First-principles data

At the r²SCAN level, monoclinic CaHg4O8Sr3 (#6) shows a mean distance from the Hg site to its 4 nearest neighbours of 2.317 Å. According to r²SCAN, monoclinic Hg3Pb3S2Se4 (#8) has a mean distance from the Hg site to its 4 nearest neighbours of 2.685 Å. At the r²SCAN level, monoclinic Hg5S2Te4Zn (#8) shows a mean distance from the Hg site to its 4 nearest neighbours of 2.754 Å. According to rev-vdW-DF2, monoclinic HgN6 (#14) has a mean distance from the Hg site to its 4 nearest neighbours of 2.371 Å.